DFT results

| compound | system | theory | remark | harmonic vibrational frequency [1/cm] |
|---|---|---|---|---|
| H-passivated Si(100)-2×1 surface made up of H–Si–Si–H dimers | band of the Ru-C stretch of CH bonded to two C and Ru (the higher in wavenumber of 2 such; one mode per cell) at the reacting site after the step Si-H* + RuCp2 → Si-Ru(C5H5)* + CpH, A<sub>cell</sub> = 1.2 nm² | rev-vdW-DF2 | the product may have lower forms | 413 |